First-principles data

Q: What does hybrid DFT (HSE06) give for an oxygen vacancy next to a niobium atom occupying a hafnium lattice site in monoclinic hafnium(IV) oxide (global-minimum configuration found for each charge state) (remark: the supercell may bias an open shell's anisotropy; not checked against measurements)?
A: The change in defect formation energy at -1.5% volumetric strain under hydrostatic deformation, charge state -1, Fermi level at the VBM is 7 meV, the change in defect formation energy at +1.5% volumetric strain under hydrostatic deformation, charge state -1, Fermi level at the VBM is 7 meV, the formation energy at -2% (001) biaxial strain relative to the unstrained crystal, charge state -1, Fermi level at the valence band maximum is 32 meV, the formation energy at +2% (001) biaxial strain relative to the unstrained crystal, charge state -1, Fermi level at the valence band maximum is -98 meV, the ΔE^f (q = -1, E_F = E_v, σ ∥ [100], ε = -1%) is 40 meV and the ΔE^f (q = -1, E_F = E_v, σ ∥ [100], ε = +1%) is -41 meV.

Task: estimate the hybrid DFT (HSE06) result for a tin atom occupying an indium lattice site next to a nitrogen atom occupying an oxygen lattice site in c-diindium trioxide (global-minimum configuration found for each charge state) (remark: the pair may not be bound; not checked against measurements).
Answer: change in defect formation energy at -1.5% volumetric strain under hydrostatic deformation, charge state +2, Fermi level at the VBM 24 meV, change in defect formation energy at +1.5% volumetric strain under hydrostatic deformation, charge state +2, Fermi level at the VBM -25 meV, formation energy relative to the unstrained crystal at -2% biaxial strain in the (001) plane, most stable orientation, defect charge +2, Fermi energy at the valence band edge -152 meV, formation energy relative to the unstrained crystal at +2% biaxial strain in the (001) plane, most stable orientation, defect charge +2, Fermi energy at the valence band edge -151 meV, strain-induced shift in formation energy for the lowest-energy defect orientation, uniaxial stress along [110], -1% strain, q = +2, E_F = E_VBM -69 meV and strain-induced shift in formation energy for the lowest-energy defect orientation, uniaxial stress along [110], +1% strain, q = +2, E_F = E_VBM -56 meV

Task: estimate the hybrid DFT (HSE06) result for a silicon-on-hafnium antisite defect next to an aluminum atom occupying a silicon lattice site in zircon-type hafnium(IV) silicate (global-minimum configuration found for each charge state) (remark: not checked against measurements).
Answer: change in defect formation energy at -1.5% volumetric strain under hydrostatic deformation, charge state -1, Fermi level at the VBM -80 meV, change in defect formation energy at +1.5% volumetric strain under hydrostatic deformation, charge state -1, Fermi level at the VBM 35 meV, formation energy at -2% (001) biaxial strain relative to the unstrained crystal, charge state -1, Fermi level at the valence band maximum -732 meV, formation energy at +2% (001) biaxial strain relative to the unstrained crystal, charge state -1, Fermi level at the valence band maximum 444 meV, strain-induced shift in formation energy for the lowest-energy defect orientation, uniaxial stress along [100], -1% strain, q = -1, E_F = E_VBM -188 meV and strain-induced shift in formation energy for the lowest-energy defect orientation, uniaxial stress along [100], +1% strain, q = -1, E_F = E_VBM 66 meV

Task: estimate the hybrid DFT (HSE06) result for an arsenic atom occupying a gallium lattice site in gallium monophosphide (global-minimum configuration found for each charge state) (remark: not checked against measurements).
Answer: ΔE_f (q = 0) at a hydrostatic volume change ΔV/V_0 = -1.5% 73 meV, ΔE_f (q = 0) at a hydrostatic volume change ΔV/V_0 = +1.5% -72 meV, change in defect formation energy at -2% biaxial strain in the (001) plane for charge state 0 86 meV, change in defect formation energy at +2% biaxial strain in the (001) plane for charge state 0 -131 meV, change in defect formation energy at -1% strain under uniaxial stress along [110], charge state 0 14 meV and change in defect formation energy at +1% strain under uniaxial stress along [110], charge state 0 -44 meV

Task: estimate the hybrid DFT (HSE06) result for Bi on Si's site next to Te on Si's site in diamond cubic Si [Fd-3m] (in its lowest form at each charge).
Answer: ΔE_f (q = 0) at a hydrostatic volume change ΔV/V_0 = -1.5% 226 meV, ΔE_f (q = 0) at a hydrostatic volume change ΔV/V_0 = +1.5% -224 meV, change in defect formation energy at -2% biaxial strain in the (001) plane, most favorable orientation, charge state 0 311 meV, formation enthalpy change of the defect in charge state 0 with uniaxial loading along [110] to -1% strain, preferred orientation 63 meV and formation enthalpy change of the defect in charge state 0 with uniaxial loading along [110] to +1% strain, preferred orientation -113 meV

Q: What does hybrid DFT (HSE06) give for S on C's site next to vanadium (V, which isn't a vacancy) on Si's site in 4H-SiC [P63mc] (in its lowest form at each charge) (remark: not checked against measurements)?
A: The ΔE_f (q = 0) at a hydrostatic volume change ΔV/V_0 = -1.5% is 314 meV, the ΔE_f (q = 0) at a hydrostatic volume change ΔV/V_0 = +1.5% is -309 meV, the change in defect formation energy at -2% biaxial strain in the (001) plane for charge state 0 is 1018 meV, the change in defect formation energy at +2% biaxial strain in the (001) plane for charge state 0 is -1013 meV, the formation enthalpy change of the defect in charge state 0 with uniaxial loading along [100] to -1% strain, preferred orientation is 193 meV and the formation enthalpy change of the defect in charge state 0 with uniaxial loading along [100] to +1% strain, preferred orientation is -212 meV.

Q: What does hybrid DFT (HSE06) give for Te on As's site next to Zn on Ga's site in zinc-blende GaAs [F-43m] (in its lowest form at each charge)?
A: The ΔE_f (q = 0) at a hydrostatic volume change ΔV/V_0 = -1.5% is 78 meV, the ΔE_f (q = 0) at a hydrostatic volume change ΔV/V_0 = +1.5% is -76 meV, the change in defect formation energy at -2% biaxial strain in the (001) plane, most favorable orientation, charge state 0 is 115 meV, the change in defect formation energy at +2% biaxial strain in the (001) plane, most favorable orientation, charge state 0 is -120 meV, the formation enthalpy change of the defect in charge state 0 with uniaxial loading along [110] to -1% strain, preferred orientation is 26 meV and the formation enthalpy change of the defect in charge state 0 with uniaxial loading along [110] to +1% strain, preferred orientation is -32 meV.

Task: estimate the hybrid DFT (HSE06) result for Al on Sn's site next to Al on Sn's site in rutile SnO2 [P42/mnm] (in its lowest form at each charge) (remark: the supercell may bias an open shell's anisotropy; not checked against measurements).
Answer: change in defect formation energy at -1.5% volumetric strain under hydrostatic deformation, charge state -1, Fermi level at the VBM -282 meV, change in defect formation energy at +1.5% volumetric strain under hydrostatic deformation, charge state -1, Fermi level at the VBM 259 meV, formation energy at -2% (001) biaxial strain relative to the unstrained crystal, charge state -1, Fermi level at the valence band maximum -351 meV, formation energy at +2% (001) biaxial strain relative to the unstrained crystal, charge state -1, Fermi level at the valence band maximum 226 meV, strain-induced shift in formation energy for the lowest-energy defect orientation, uniaxial stress along [100], -1% strain, q = -1, E_F = E_VBM -29 meV and strain-induced shift in formation energy for the lowest-energy defect orientation, uniaxial stress along [100], +1% strain, q = -1, E_F = E_VBM 33 meV

Task: estimate the hybrid DFT (HSE06) result for a nitrogen vacancy next to an indium atom occupying a gallium lattice site in gallium mononitride (global-minimum configuration found for each charge state) (remark: a charge isn't stable at this strain; not checked against measurements).
Answer: change in defect formation energy at -1.5% volumetric strain under hydrostatic deformation, charge state +2, Fermi level at the VBM 192 meV, formation energy at -2% (001) biaxial strain relative to the unstrained crystal, charge state +2, Fermi level at the valence band maximum 461 meV and strain-induced shift in formation energy for the lowest-energy defect orientation, uniaxial stress along [100], -1% strain, q = +2, E_F = E_VBM 142 meV

Q: What does hybrid DFT (HSE06) give for a strontium atom occupying a zirconium lattice site next to a carbon atom occupying an oxygen lattice site in m-zirconium(IV) oxide (global-minimum configuration found for each charge state) (remark: not checked against measurements)?
A: The ΔE_f (q = 0) at a hydrostatic volume change ΔV/V_0 = -1.5% is 233 meV, the ΔE_f (q = 0) at a hydrostatic volume change ΔV/V_0 = +1.5% is -284 meV, the change in defect formation energy at -2% biaxial strain in the (001) plane for charge state 0 is 257 meV, the change in defect formation energy at -1% strain under uniaxial stress along [100], charge state 0 is 54 meV and the change in defect formation energy at +1% strain under uniaxial stress along [100], charge state 0 is -73 meV.

Task: estimate the hybrid DFT (HSE06) result for a zirconium atom occupying a silicon lattice site next to an arsenic atom occupying a silicon lattice site in alpha-quartz silicon(IV) oxide [P3_221] (global-minimum configuration found for each charge state) (remark: not checked against measurements).
Answer: change in defect formation energy at -1.5% volumetric strain under hydrostatic deformation, charge state +1, Fermi level at the VBM 53 meV, change in defect formation energy at +1.5% volumetric strain under hydrostatic deformation, charge state +1, Fermi level at the VBM -45 meV, formation energy at -2% (001) biaxial strain relative to the unstrained crystal, charge state +1, Fermi level at the valence band maximum 118 meV, formation energy at +2% (001) biaxial strain relative to the unstrained crystal, charge state +1, Fermi level at the valence band maximum -83 meV, strain-induced shift in formation energy for the lowest-energy defect orientation, uniaxial stress along [100], -1% strain, q = +1, E_F = E_VBM -36 meV and strain-induced shift in formation energy for the lowest-energy defect orientation, uniaxial stress along [100], +1% strain, q = +1, E_F = E_VBM -50 meV

Task: estimate the hybrid DFT (HSE06) result for a zinc atom occupying an aluminum lattice site next to a zinc atom occupying an aluminum lattice site in aluminium nitride (global-minimum configuration found for each charge state) (remark: not checked against measurements).
Answer: change in defect formation energy at -1.5% volumetric strain under hydrostatic deformation, charge state -1, Fermi level at the VBM 155 meV, change in defect formation energy at +1.5% volumetric strain under hydrostatic deformation, charge state -1, Fermi level at the VBM -155 meV, formation energy at -2% (001) biaxial strain relative to the unstrained crystal, charge state -1, Fermi level at the valence band maximum 526 meV, formation energy at +2% (001) biaxial strain relative to the unstrained crystal, charge state -1, Fermi level at the valence band maximum -575 meV, strain-induced shift in formation energy for the lowest-energy defect orientation, uniaxial stress along [100], -1% strain, q = -1, E_F = E_VBM 98 meV and strain-induced shift in formation energy for the lowest-energy defect orientation, uniaxial stress along [100], +1% strain, q = -1, E_F = E_VBM -108 meV

Task: estimate the hybrid DFT (HSE06) result for a sulfur-on-zinc antisite defect in zincblende zinc monosulfide [F-43m] (global-minimum configuration found for each charge state) (remark: not checked against measurements).
Answer: ΔE_f (q = 0) at a hydrostatic volume change ΔV/V_0 = -1.5% 71 meV, ΔE_f (q = 0) at a hydrostatic volume change ΔV/V_0 = +1.5% -76 meV, change in defect formation energy at -2% biaxial strain in the (001) plane, most favorable orientation, charge state 0 -52 meV, change in defect formation energy at +2% biaxial strain in the (001) plane, most favorable orientation, charge state 0 -156 meV, formation enthalpy change of the defect in charge state 0 with uniaxial loading along [110] to -1% strain, preferred orientation -53 meV and formation enthalpy change of the defect in charge state 0 with uniaxial loading along [110] to +1% strain, preferred orientation -40 meV

Q: What does hybrid DFT (HSE06) give for vanadium (V, which isn't a vacancy) on Al's site in rhombohedral LaAlO3 [R-3c] (in its lowest form at each charge) (remark: rough, as the host's stress is far from linear; the supercell may bias an open shell's anisotropy; a doubtful electronic state; not checked against measurements)?
A: The ΔE_f (q = 0) at a hydrostatic volume change ΔV/V_0 = -1.5% is 121 meV, the ΔE_f (q = 0) at a hydrostatic volume change ΔV/V_0 = +1.5% is -116 meV, the change in defect formation energy at +2% biaxial strain in the (001) plane for charge state 0 is -284 meV, the formation enthalpy change of the defect in charge state 0 with uniaxial loading along [100] to -1% strain, preferred orientation is 14 meV and the formation enthalpy change of the defect in charge state 0 with uniaxial loading along [100] to +1% strain, preferred orientation is -45 meV.

Task: estimate the hybrid DFT (HSE06) result for a boron vacancy next to a beryllium atom occupying a boron lattice site in c-boron nitride (global-minimum configuration found for each charge state) (remark: the spin is unsure; not checked against measurements).
Answer: ΔE_f (q = 0) at a hydrostatic volume change ΔV/V_0 = -1.5% 176 meV, ΔE_f (q = 0) at a hydrostatic volume change ΔV/V_0 = +1.5% -189 meV, change in defect formation energy at -2% biaxial strain in the (001) plane, most favorable orientation, charge state 0 221 meV, change in defect formation energy at +2% biaxial strain in the (001) plane, most favorable orientation, charge state 0 -485 meV, formation enthalpy change of the defect in charge state 0 with uniaxial loading along [110] to -1% strain, preferred orientation 26 meV and formation enthalpy change of the defect in charge state 0 with uniaxial loading along [110] to +1% strain, preferred orientation -127 meV

Q: What does hybrid DFT (HSE06) give for S on P's site next to a vacancy of In in zinc-blende InP [F-43m] (in its lowest form at each charge)?
A: The change in defect formation energy at -1.5% volumetric strain under hydrostatic deformation, charge state -1, Fermi level at the VBM is -97 meV, the change in defect formation energy at +1.5% volumetric strain under hydrostatic deformation, charge state -1, Fermi level at the VBM is 70 meV, the formation energy relative to the unstrained crystal at -2% biaxial strain in the (001) plane, most stable orientation, defect charge -1, Fermi energy at the valence band edge is -253 meV, the formation energy relative to the unstrained crystal at +2% biaxial strain in the (001) plane, most stable orientation, defect charge -1, Fermi energy at the valence band edge is -87 meV, the strain-induced shift in formation energy for the lowest-energy defect orientation, uniaxial stress along [110], -1% strain, q = -1, E_F = E_VBM is -106 meV and the strain-induced shift in formation energy for the lowest-energy defect orientation, uniaxial stress along [110], +1% strain, q = -1, E_F = E_VBM is -26 meV.

Q: What does hybrid DFT (HSE06) give for a tantalum atom occupying a gallium lattice site in CuAu-type In0.5Ga0.5As (ordered alloy, ground-state structure in each charge state) (remark: not checked against measurements)?
A: The change in defect formation energy at -1.5% volumetric strain under hydrostatic deformation, charge state +2, Fermi level at the VBM is 71 meV, the change in defect formation energy at +1.5% volumetric strain under hydrostatic deformation, charge state +2, Fermi level at the VBM is -69 meV, the formation energy at -2% (001) biaxial strain relative to the unstrained crystal, charge state +2, Fermi level at the valence band maximum is 252 meV, the formation energy at +2% (001) biaxial strain relative to the unstrained crystal, charge state +2, Fermi level at the valence band maximum is -177 meV, the strain-induced shift in formation energy, uniaxial stress along tetragonal [100], -1% strain, q = +2, E_F = E_VBM is 137 meV and the strain-induced shift in formation energy, uniaxial stress along tetragonal [100], +1% strain, q = +2, E_F = E_VBM is 8 meV.

Q: What does hybrid DFT (HSE06) give for a beryllium atom occupying a boron lattice site next to an arsenic-on-boron antisite defect in cubic boron monoarsenide (global-minimum configuration found for each charge state) (remark: not checked against measurements)?
A: The change in defect formation energy at -1.5% volumetric strain under hydrostatic deformation, charge state +1, Fermi level at the VBM is 301 meV, the change in defect formation energy at +1.5% volumetric strain under hydrostatic deformation, charge state +1, Fermi level at the VBM is -294 meV, the formation energy relative to the unstrained crystal at -2% biaxial strain in the (001) plane, most stable orientation, defect charge +1, Fermi energy at the valence band edge is 696 meV, the formation energy relative to the unstrained crystal at +2% biaxial strain in the (001) plane, most stable orientation, defect charge +1, Fermi energy at the valence band edge is -416 meV, the strain-induced shift in formation energy for the lowest-energy defect orientation, uniaxial stress along [110], -1% strain, q = +1, E_F = E_VBM is 205 meV and the strain-induced shift in formation energy for the lowest-energy defect orientation, uniaxial stress along [110], +1% strain, q = +1, E_F = E_VBM is -105 meV.

Task: estimate the hybrid DFT (HSE06) result for a silicon atom occupying an aluminum lattice site next to a germanium atom occupying an aluminum lattice site in α-aluminum(III) oxide [R-3c] (global-minimum configuration found for each charge state) (remark: the pair may not be bound; not checked against measurements).
Answer: change in defect formation energy at -1.5% volumetric strain under hydrostatic deformation, charge state +2, Fermi level at the VBM 1 meV, change in defect formation energy at +1.5% volumetric strain under hydrostatic deformation, charge state +2, Fermi level at the VBM 1 meV, formation energy at -2% (001) biaxial strain relative to the unstrained crystal, charge state +2, Fermi level at the valence band maximum 106 meV, formation energy at +2% (001) biaxial strain relative to the unstrained crystal, charge state +2, Fermi level at the valence band maximum 332 meV, strain-induced shift in formation energy for the lowest-energy defect orientation, uniaxial stress along [100], -1% strain, q = +2, E_F = E_VBM 19 meV and strain-induced shift in formation energy for the lowest-energy defect orientation, uniaxial stress along [100], +1% strain, q = +2, E_F = E_VBM 58 meV

Q: What does hybrid DFT (HSE06) give for Si on Ga's site next to Zn on Ga's site in β-Ga2O3 [C2/m] (in its lowest form at each charge) (remark: the supercell may bias an open shell's anisotropy; not checked against measurements)?
A: The change in defect formation energy at -1.5% volumetric strain under hydrostatic deformation, charge state +1, Fermi level at the VBM is -10 meV, the change in defect formation energy at +1.5% volumetric strain under hydrostatic deformation, charge state +1, Fermi level at the VBM is 6 meV, the formation energy at -2% (001) biaxial strain relative to the unstrained crystal, charge state +1, Fermi level at the valence band maximum is 65 meV, the formation energy at +2% (001) biaxial strain relative to the unstrained crystal, charge state +1, Fermi level at the valence band maximum is -10 meV, the ΔE^f (q = +1, E_F = E_v, σ ∥ [100], ε = -1%) is 37 meV and the ΔE^f (q = +1, E_F = E_v, σ ∥ [100], ε = +1%) is -38 meV.

Q: What does hybrid DFT (HSE06) give for Ga on Mg's site next to a vacancy of Mg in MgO [Fm-3m] (in its lowest form at each charge) (remark: the supercell may bias an open shell's anisotropy; not checked against measurements)?
A: The ΔE_f (q = 0) at a hydrostatic volume change ΔV/V_0 = -1.5% is -4 meV, the ΔE_f (q = 0) at a hydrostatic volume change ΔV/V_0 = +1.5% is -2 meV, the change in defect formation energy at -2% biaxial strain in the (001) plane, most favorable orientation, charge state 0 is -73 meV, the change in defect formation energy at +2% biaxial strain in the (001) plane, most favorable orientation, charge state 0 is -68 meV, the formation enthalpy change of the defect in charge state 0 with uniaxial loading along [110] to -1% strain, preferred orientation is -30 meV and the formation enthalpy change of the defect in charge state 0 with uniaxial loading along [110] to +1% strain, preferred orientation is -14 meV.

Task: estimate the hybrid DFT (HSE06) result for a tungsten atom occupying a hafnium lattice site next to a carbon atom occupying an oxygen lattice site in ordered Hf0.5Zr0.5O2 [Pc] (ordered alloy, ground-state structure in each charge state) (remark: not checked against measurements).
Answer: change in defect formation energy at -1.5% volumetric strain under hydrostatic deformation, charge state -2, Fermi level at the VBM 146 meV, change in defect formation energy at +1.5% volumetric strain under hydrostatic deformation, charge state -2, Fermi level at the VBM -135 meV, formation energy at -2% (001) biaxial strain relative to the unstrained crystal, charge state -2, Fermi level at the valence band maximum 168 meV, formation energy at +2% (001) biaxial strain relative to the unstrained crystal, charge state -2, Fermi level at the valence band maximum -234 meV, ΔE^f (q = -2, E_F = E_v, σ ∥ [100], ε = -1%) 3 meV and ΔE^f (q = -2, E_F = E_v, σ ∥ [100], ε = +1%) -11 meV

Task: estimate the hybrid DFT (HSE06) result for a rhodium atom occupying a zinc lattice site in zinc monoxide (global-minimum configuration found for each charge state) (remark: not checked against measurements).
Answer: ΔE_f (q = 0) at a hydrostatic volume change ΔV/V_0 = -1.5% 78 meV, ΔE_f (q = 0) at a hydrostatic volume change ΔV/V_0 = +1.5% -75 meV, change in defect formation energy at -2% biaxial strain in the (001) plane for charge state 0 100 meV, change in defect formation energy at +2% biaxial strain in the (001) plane for charge state 0 -119 meV, formation enthalpy change of the defect in charge state 0 with uniaxial loading along [100] to -1% strain, preferred orientation 15 meV and formation enthalpy change of the defect in charge state 0 with uniaxial loading along [100] to +1% strain, preferred orientation -17 meV

Q: What does hybrid DFT (HSE06) give for Ca on Y's site next to Ge on Y's site in cubic Y2O3 [Ia-3] (in its lowest form at each charge) (remark: not checked against measurements)?
A: The ΔE_f (q = 0) at a hydrostatic volume change ΔV/V_0 = -1.5% is -108 meV, the ΔE_f (q = 0) at a hydrostatic volume change ΔV/V_0 = +1.5% is 91 meV, the change in defect formation energy at -2% biaxial strain in the (001) plane, most favorable orientation, charge state 0 is -239 meV, the change in defect formation energy at +2% biaxial strain in the (001) plane, most favorable orientation, charge state 0 is 0 meV, the formation enthalpy change of the defect in charge state 0 with uniaxial loading along [110] to -1% strain, preferred orientation is -45 meV and the formation enthalpy change of the defect in charge state 0 with uniaxial loading along [110] to +1% strain, preferred orientation is -16 meV.

Q: What does RPBE give for Cr on Fe's site in bcc Fe [Im-3m] (remark: this method missed its lab check)?
A: The formation energy change ΔE_form for a -1.5% hydrostatic change in cell volume is 52 meV, the formation energy change ΔE_form for a +1.5% hydrostatic change in cell volume is -55 meV, the formation energy relative to the unstrained crystal at -2% biaxial strain in the (110) plane is 91 meV, the formation energy relative to the unstrained crystal at +2% biaxial strain in the (110) plane is -65 meV, the change in defect formation energy at -1% strain under uniaxial stress along [100] is 11 meV and the change in defect formation energy at +1% strain under uniaxial stress along [100] is -10 meV.

Task: estimate the hybrid DFT (HSE06) result for a sodium atom occupying a copper lattice site next to a magnesium atom occupying a copper lattice site in red copper oxide [Pn-3m] (global-minimum configuration found for each charge state) (remark: not checked against measurements).
Answer: change in defect formation energy at -1.5% volumetric strain under hydrostatic deformation, charge state +1, Fermi level at the VBM -136 meV, change in defect formation energy at +1.5% volumetric strain under hydrostatic deformation, charge state +1, Fermi level at the VBM 109 meV, formation energy relative to the unstrained crystal at -2% biaxial strain in the (001) plane, most stable orientation, defect charge +1, Fermi energy at the valence band edge -122 meV, formation energy relative to the unstrained crystal at +2% biaxial strain in the (001) plane, most stable orientation, defect charge +1, Fermi energy at the valence band edge 84 meV, strain-induced shift in formation energy for the lowest-energy defect orientation, uniaxial stress along [110], -1% strain, q = +1, E_F = E_VBM -24 meV and strain-induced shift in formation energy for the lowest-energy defect orientation, uniaxial stress along [110], +1% strain, q = +1, E_F = E_VBM 11 meV

Task: estimate the hybrid DFT (HSE06) result for a vacancy of Ga next to interstitial H in zinc-blende GaSb [F-43m] (in its lowest form at each charge) (remark: not checked against measurements).
Answer: change in defect formation energy at -1.5% volumetric strain under hydrostatic deformation, charge state -2, Fermi level at the VBM -69 meV, change in defect formation energy at +1.5% volumetric strain under hydrostatic deformation, charge state -2, Fermi level at the VBM 53 meV, formation energy relative to the unstrained crystal at -2% biaxial strain in the (001) plane, most stable orientation, defect charge -2, Fermi energy at the valence band edge -294 meV, formation energy relative to the unstrained crystal at +2% biaxial strain in the (001) plane, most stable orientation, defect charge -2, Fermi energy at the valence band edge -223 meV, strain-induced shift in formation energy for the lowest-energy defect orientation, uniaxial stress along [110], -1% strain, q = -2, E_F = E_VBM -152 meV and strain-induced shift in formation energy for the lowest-energy defect orientation, uniaxial stress along [110], +1% strain, q = -2, E_F = E_VBM -51 meV

Q: What does hybrid DFT (HSE06) give for interstitial fluorine next to a substitutional aluminum atom in germanium (global-minimum configuration found for each charge state)?
A: The ΔE_f (q = 0) at a hydrostatic volume change ΔV/V_0 = -1.5% is 127 meV, the ΔE_f (q = 0) at a hydrostatic volume change ΔV/V_0 = +1.5% is -124 meV, the change in defect formation energy at +2% biaxial strain in the (001) plane, most favorable orientation, charge state 0 is -218 meV, the formation enthalpy change of the defect in charge state 0 with uniaxial loading along [110] to -1% strain, preferred orientation is 24 meV and the formation enthalpy change of the defect in charge state 0 with uniaxial loading along [110] to +1% strain, preferred orientation is -83 meV.

Task: estimate the hybrid DFT (HSE06) result for Zn on Al's site in zinc-blende AlAs [F-43m] (in its lowest form at each charge) (remark: not checked against measurements).
Answer: ΔE_f (q = 0) at a hydrostatic volume change ΔV/V_0 = -1.5% 6 meV, ΔE_f (q = 0) at a hydrostatic volume change ΔV/V_0 = +1.5% -8 meV, change in defect formation energy at -2% biaxial strain in the (001) plane, most favorable orientation, charge state 0 -65 meV, change in defect formation energy at +2% biaxial strain in the (001) plane, most favorable orientation, charge state 0 -81 meV, formation enthalpy change of the defect in charge state 0 with uniaxial loading along [110] to -1% strain, preferred orientation -44 meV and formation enthalpy change of the defect in charge state 0 with uniaxial loading along [110] to +1% strain, preferred orientation -24 meV

Task: estimate the hybrid DFT (HSE06) result for a vacancy of Se next to a vacancy of Se in zinc-blende ZnSe [F-43m] (in its lowest form at each charge) (remark: it may have changed its form; not checked against measurements).
Answer: ΔE_f (q = 0) at a hydrostatic volume change ΔV/V_0 = -1.5% -190 meV

Task: estimate the hybrid DFT (HSE06) result for a phosphorus atom occupying a silicon lattice site next to an aluminum atom occupying a silicon lattice site in zircon (ZrSiO4) (global-minimum configuration found for each charge state) (remark: the pair may not be bound; not checked against measurements).
Answer: change in defect formation energy at -1.5% volumetric strain under hydrostatic deformation, charge state -2, Fermi level at the VBM 229 meV, change in defect formation energy at +1.5% volumetric strain under hydrostatic deformation, charge state -2, Fermi level at the VBM -242 meV, formation energy at -2% (001) biaxial strain relative to the unstrained crystal, charge state -2, Fermi level at the valence band maximum 137 meV, formation energy at +2% (001) biaxial strain relative to the unstrained crystal, charge state -2, Fermi level at the valence band maximum -172 meV, strain-induced shift in formation energy for the lowest-energy defect orientation, uniaxial stress along [100], -1% strain, q = -2, E_F = E_VBM 23 meV and strain-induced shift in formation energy for the lowest-energy defect orientation, uniaxial stress along [100], +1% strain, q = -2, E_F = E_VBM -55 meV

Task: estimate the hybrid DFT (HSE06) result for a chromium atom occupying a germanium lattice site in rutile germanium(IV) oxide (global-minimum configuration found for each charge state) (remark: the supercell may bias an open shell's anisotropy; not checked against measurements).
Answer: change in defect formation energy at -1.5% volumetric strain under hydrostatic deformation, charge state +1, Fermi level at the VBM -9 meV, change in defect formation energy at +1.5% volumetric strain under hydrostatic deformation, charge state +1, Fermi level at the VBM 6 meV, formation energy at -2% (001) biaxial strain relative to the unstrained crystal, charge state +1, Fermi level at the valence band maximum -41 meV, formation energy at +2% (001) biaxial strain relative to the unstrained crystal, charge state +1, Fermi level at the valence band maximum -19 meV, ΔE^f (q = +1, E_F = E_v, σ ∥ [100], ε = -1%) -9 meV and ΔE^f (q = +1, E_F = E_v, σ ∥ [100], ε = +1%) -6 meV